First-principles data

Q: What does r²SCAN give for IrCo3 (Cmmm, no. 65)?
A: The magnitude of the Co spin magnetic moment with spin-orbit coupling is 2.05 μB, the magnitude of the Ir spin magnetic moment with spin-orbit coupling is 0.70 μB and the total m_s (with SOC) is 6.56 μB per formula unit.

Q: What does r²SCAN give for Pt2CeGeSi (P4/nmm, no. 129)?
A: The magnitude of the Ce spin magnetic moment with spin-orbit coupling is 0.88 μB.

Task: estimate the r2SCAN+rVV10 result for Pu2PaRb2S6 (C2/m, no. 12).
Answer: magnitude of the Pa spin magnetic moment with spin-orbit coupling 0.77 μB and magnitude of the Pu spin magnetic moment with spin-orbit coupling 4.54 μB

Q: What does r²SCAN give for Rb3AmO4 (P2/c)?
A: The magnitude of the Am spin magnetic moment with spin-orbit coupling is 3.73 μB, the magnitude of the O spin magnetic moment with spin-orbit coupling is 0.13 μB and the total m_s (with SOC) is 3.85 μB per formula unit.

Q: What does r²SCAN give for GaInIr2Fe2Ti2 (P-4m2, no. 115)?
A: The magnitude of the Fe spin magnetic moment with spin-orbit coupling is 2.62 μB.

Task: estimate the r²SCAN result for CuBiLiO3 (P-1, no. 2).
Answer: magnitude of the Cu spin magnetic moment with spin-orbit coupling 0.55 μB

Q: What does r²SCAN give for RuNpCu2O8 (Cmmm, no. 65)?
A: The magnitude of the Cu spin magnetic moment with spin-orbit coupling is 0.67 μB, the magnitude of the Np spin magnetic moment with spin-orbit coupling is 0.91 μB and the magnitude of the Ru spin magnetic moment with spin-orbit coupling is 0.32 μB.

Q: What does r2SCAN+U give for NbPtNiO6 (P4_2nm, no. 102)?
A: The magnitude of the Ni spin magnetic moment with spin-orbit coupling is 1.71 μB, the magnitude of the Pt spin magnetic moment with spin-orbit coupling is 0.19 μB, the magnitude of the O spin magnetic moment with spin-orbit coupling is 0.11 μB and the total m_s (with SOC) is 2.67 μB per formula unit.

Task: estimate the r²SCAN result for Pa2MnCdO8 (C2, no. 5).
Answer: magnitude of the Mn spin magnetic moment with spin-orbit coupling 2.48 μB

Task: estimate the r²SCAN result for NpCaLiN3 (P2_1/m, no. 11).
Answer: magnitude of the Np spin magnetic moment with spin-orbit coupling 0.94 μB

Task: estimate the r²SCAN result for Pa2GdO6 (Immm, no. 71).
Answer: magnitude of the Gd spin magnetic moment with spin-orbit coupling 6.84 μB, magnitude of the Pa spin magnetic moment with spin-orbit coupling 0.26 μB and total m_s (with SOC) 6.28 μB per formula unit

Q: What does r²SCAN give for CrAg3Au12 (P4/mmm)?
A: The magnitude of the Cr spin magnetic moment with spin-orbit coupling is 3.85 μB and the total m_s (with SOC) is 4.39 μB per formula unit.

Q: What does r2SCAN+rVV10 give for PuPbAg2Br8 (P-1, no. 2)?
A: The magnitude of the Pu spin magnetic moment with spin-orbit coupling is 3.87 μB and the total m_s (with SOC) is 3.87 μB per formula unit.

Task: estimate the r2SCAN+rVV10 result for PuCdBiSb (Pmmm).
Answer: magnitude of the Pu spin magnetic moment with spin-orbit coupling 5.04 μB

Q: What does r2SCAN+U give for Ta2Ce2O7Cl2 (C2/m, no. 12)?
A: The magnitude of the Ce spin magnetic moment with spin-orbit coupling is 0.92 μB.

Task: estimate the r2SCAN+U result for CoSr3Sb2O9 (C2/m, no. 12).
Answer: magnitude of the Co spin magnetic moment with spin-orbit coupling 2.60 μB

Task: estimate the r²SCAN result for SnLaCa2 (P4/mmm, no. 123).
Answer: magnitude of the La spin magnetic moment with spin-orbit coupling 0.27 μB

Task: estimate the r²SCAN result for IrCoCaAs2 (I-4m2, no. 119).
Answer: magnitude of the Co spin magnetic moment with spin-orbit coupling 1.39 μB

Task: estimate the r²SCAN result for CeRePO (P4/nmm).
Answer: magnitude of the Ce spin magnetic moment with spin-orbit coupling 0.58 μB and total m_s (with SOC) 0.66 μB per formula unit

Q: What does r2SCAN+rVV10 give for Pa3NaCs2S8 (R3m, no. 160)?
A: The magnitude of the Pa spin magnetic moment with spin-orbit coupling is 0.51 μB and the total m_s (with SOC) is 1.78 μB per formula unit.

Task: estimate the r2SCAN+rVV10 result for PuHg2CsCl8 (P-1, no. 2).
Answer: magnitude of the Pu spin magnetic moment with spin-orbit coupling 4.49 μB and total m_s (with SOC) 4.85 μB per formula unit

Q: What does r2SCAN+rVV10 give for PuLaNIBr2 (C2/m, no. 12)?
A: The magnitude of the Pu spin magnetic moment with spin-orbit coupling is 3.99 μB.

Q: What does r²SCAN give for YbNi4Au (F-43m)?
A: The magnitude of the Yb spin magnetic moment with spin-orbit coupling is 0.33 μB, the magnitude of the Ni spin magnetic moment with spin-orbit coupling is 0.46 μB and the total m_s (with SOC) is 1.90 μB per formula unit.

Q: What does r²SCAN give for Ga2Ir2Co2MnTi (P-4m2, no. 115)?
A: The magnitude of the Ti spin magnetic moment with spin-orbit coupling is 0.31 μB, the magnitude of the Mn spin magnetic moment with spin-orbit coupling is 3.38 μB, the magnitude of the Co spin magnetic moment with spin-orbit coupling is 1.27 μB and the total m_s (with SOC) is 5.16 μB per formula unit.